DFT results

HCl-adsorbed hydroxylated hexagonal La2O3(0001) (0.8 HCl nm⁻², rearranged OH termination) (simulation cell with a 1.20 nm² cross-section parallel to the surface) was studied in r2SCAN+rVV10 (remark: from a provisional projection), where its mean ICOHP of the intact O–La back bonds before modification, for surface O bonded to 1 H of the added atoms equals -4.83 eV and its final-state average ICOHP of the unbroken back bonds to La of surface O atoms having 1 added H neighbors equals -2.94 eV.